[DFT (r2SCAN)] WMoSSe₃ (#6), sheet, number of layers: 1 (remark: doubtful): ionization potential = 5.7 eV
[DFT (r2SCAN)] Sc₄Co₂Cu (#166): mean density of states in a window of roughly ±0.2 eV centred on EF = 0.639 states/eV per atom
[r2SCAN+D3(BJ)] Bi₃TaO₇ (#20), titanium dopant on a tantalum site, 1 in every 4 substituted (remark: doubtful: it includes the strain energy of another functional's geometry): energy of substitution = 1.5 eV
[DFT (r2SCAN)] SrPtAuIn (#160), neutral strontium vacancy, 32-atom host supercell, chemical potentials taken from the elemental phases: defect formation energy = 3.6 eV
[DFT (PBEsol)] KH₄MnO₂Cl₃ (#2): theoretical widest gap in the density of states around EF = 2.105 eV, theoretical energy of the lowest unoccupied state relative to the highest occupied state = 2.105 eV
[r2SCAN+D3(BJ)] Y3Zn2Ga (P4/mmm), neutral O interstitial, 24-atom cell, from the pure elements: defect formation energy = -4.8 eV
[hybrid DFT (HSE06)] Y₃Ag₃Ga₈ (#12): mean density of states in a window of roughly ±0.4 eV centred on EF = 0.230 states/eV per atom
[hybrid DFT (HSE06)] monoclinic ZnAs₂(001), 11.7 Å thick: avg. NN distance rNN = 2.400 Å, slab thickness between the outermost nuclei = 10.90 Å, shortest interatomic distance = 2.272 Å
[DFT (r2SCAN)] LaRhCuZn(112̄0) (#160), 6.4 Å thick: work function = 3.5 eV
[hybrid DFT (HSE06)] Rb3TaSe2Po2 (Fmm2), (110) surface, 17.0 Å film: CBM depth below vacuum = 2.9 eV
[SevenNet-0 (machine-learned potential)] La₂OSe₂(110) (#36), 8.0 Å thick: specific surface energy = 0.7 J/m²
[vdW-DF] MnFe₃PtPd(110) (#25), 4.3 Å thick (remark: doubtful: it includes the strain energy of another functional's geometry): specific surface energy = 1.7 J/m²
[hybrid DFT (HSE06)] Ca₂CdO₃(001) (#71), 15.0 Å thick: theoretical direct band gap = 2.587 eV
[MACE-MPA-0 (machine-learned potential)] TiPd4Al3 (R-3m): isotropic shear modulus μ (Hill approximation) = 21.36 GPa, Hill-averaged Young's modulus = 60.92 GPa, second-order elastic constant C11 = 204.6 GPa, second-order elastic constant C12 = 120.3 GPa, second-order elastic constant C13 = 90.64 GPa, second-order elastic constant C33 = 222.4 GPa
[DFT (PBEsol)] Ge₃Si₂C (#156): lowest optical phonon frequency at Γ (imaginary shown as negative) = 71.54 cm⁻¹
[DFT (r2SCAN)] VCrMnSi (F-43m), (110) surface, 4.0 Å film (remark: doubtful): avg. NN distance rNN = 2.454 Å, slab thickness between the outermost nuclei = 2.310 Å, shortest interatomic distance = 2.433 Å
[MACE-MPA-0 (machine-learned potential)] CoPtZn₂ (#225), copper dopant on a zinc site, 1 in every 16 substituted: energy of substitution = 0.6 eV
[hybrid DFT (HSE06)] RhPdAs(100) (#129), 3.9 Å thick: work function = 4.8 eV
[HISS] SrMg2As2 (P-3m1), (10-11) surface, 13.5 Å film: theoretical band gap = 2.4 eV
[optPBE-vdW] Ga₂Al₂AsSb₃ (#156), neutral gallium-on-aluminum antisite defect (site 2 of 2), supercell of 32 atoms: mean density of states in a window of roughly ±0.4 eV centred on EF = 0.049 states/eV per atom
[OFR2] VPdS₂ (#187), neutral vanadium vacancy, supercell of 36 atoms: mean density of states in a window of roughly ±0.4 eV centred on EF = 0.576 states/eV per atom
[DFT (r2SCAN)] Mn₂FePtNiPd₇ (#8): ρ = 11.23 g/cm3, avg. NN distance rNN = 2.670 Å, a-axis lattice constant = 9.427 Å, cell parameter along the b axis = 5.474 Å, c-axis lattice parameter = 6.674 Å, β (conventional cell) = 90.97 °
[hybrid DFT (HSE06)] HP-clinoenstatite MgSiO₃, gallium dopant on a magnesium site (site 1 of 2), 1 in every 12 substituted: theoretical widest gap in the density of states around EF = 4.295 eV, theoretical energy of the lowest unoccupied state relative to the highest occupied state = 1.383 eV, net μ_spin per cell = 1 μ_B, maximum spin magnetic moment on a single atom = 0.272 μ_B; vs lab value: undoped MgSiO3 (enstatite, Pbca): band gap 8.8 eV (300 K, normal-incidence specular reflectance)
[DFT (r2SCAN)] Sc₂SbSe (#166) (remark: doubtful: it includes the strain energy of another functional's geometry): formation energy per atom = -1.5 eV atom⁻¹
[r2SCAN+rVV10] SnGeSe₂S (#4): cell volume per atom = 27 Å³ per atom
[HISS] Mg₅Pt₃(101) (#140), 4.7 Å thick: theoretical band gap = 0.0 eV
[HSE12] In2TeS, P substituting for S in a sheet, 1 in 9: theoretical energy of the lowest unoccupied state relative to the highest occupied state = 1.084 eV, net μ_spin per cell = 1 μ_B, maximum spin magnetic moment on a single atom = 0.467 μ_B
[PET-OMat-S (machine-learned potential)] LaMoO₄(010) (#15), 11.4 Å thick: specific surface energy = 0.5 J/m²
[hybrid DFT (HSE06)] InGa₃N₂Sb₂(112̄0) (#160), 9.5 Å thick (remark: doubtful: it includes the strain energy of another functional's geometry): specific surface energy = -0.2 J/m²
[MGGAC] VW (#227): mean density of states in a window of roughly ±0.2 eV centred on EF = 0.929 states/eV per atom, average band velocity magnitude at EF = 4.912 10⁵ m/s
[hybrid DFT (HSE06)] HfZr₄Zn(110) (#123), 8.9 Å thick: mean density of states in a window of roughly ±0.2 eV centred on EF = 1.298 states/eV per atom
[SevenNet-0 (machine-learned potential)] Y2InP (R-3m): second-order elastic constant C44 = 40.38 GPa, Voigt-Reuss-Hill Poisson ratio ν_VRH = 0.325, longitudinal acoustic velocity (polycrystalline average) = 4.400 km/s, transverse sound velocity vt of the polycrystalline aggregate = 2.240 km/s, elastic-constant Debye temperature TD = 252.0 K